{"formula": "tetragonal ZnMg₅(110) surface", "sg": "P4/mmm", "case": "4.5 Å film", "xc": "GGA-PBEsol", "density of states within about 0.2 eV of the Fermi energy [states/eV per atom]": 0.646}